DFT results

Crystal & Case & Theory & Remark & Result \\
\hline
amorphous As38Se37Te25 & - & r2SCAN+rVV10 & a learned potential made the glass & mean Born charge (As) 1.47 e; mean Born charge (Se) -1.35 e; mean Born charge (Te) -0.24 e \\
amorphous As17Ge16Se67 & - & r2SCAN+rVV10 & a learned potential made the glass & electronic dielectric constant 6.97; static dielectric constant 9.92 \\
amorphous C59H20Si11O10 at 2.711 g/cm³ & - & r2SCAN+rVV10 & a learned potential made the glass; the glass is under strong stress & harmonic heat capacity (100 K) 0.154 J/(g K); harmonic heat capacity (150 K) 0.303 J/(g K); harmonic heat capacity (200 K) 0.461 J/(g K); harmonic heat capacity (250 K) 0.617 J/(g K); harmonic heat capacity (300 K) 0.766 J/(g K); harmonic heat capacity (400 K) 1.03 J/(g K) \\
amorphous Ge0.4Sb0.14Te0.46 & - & r2SCAN+rVV10 & a learned potential made the glass; this method failed its lab check; its conductivities tend to be low & Allen-Feldman thermal conductivity at 300 K 0.165 W/(m K); thermal diffusivity at 300 K 0.128 mm²/s \\
amorphous Al–N–O (42.9 at.% Al, 14.3 at.% N and 42.9 at.% O) & aluminum-site nickel (Ni_Al), site average & HSE06 hybrid DFT & this method failed its lab check in oxides; a learned potential made the glass; only 1 of 6 sites gave a value & effective correlation energy U (charge 0) 1.84 eV \\
amorphous Si-H-B (24 at.% H and 5 at.% B, balance Si, ρ = 1.995 g/cm³) & - & r2SCAN+rVV10 & a learned potential made the glass & Young's modulus 80.189 GPa; mean coordination 4.020; mean bond length 2.328 Å; formation energy 0.219 eV/atom; pressure -0.397 GPa \\
amorphous Si0.83B0.17O1.915 & - & r2SCAN with HSE06's shift & a learned potential made the glass & calculated Tauc gap 8.329 eV; refractive index at 633 nm 1.472 \\
amorphous Si-H (5 at.% H, balance Si, ρ = 2.381 g/cm³) & - & r2SCAN+rVV10 & a learned potential made the glass & harmonic heat capacity (500 K) 0.842 J/(g K); harmonic heat capacity (600 K) 0.866 J/(g K) \\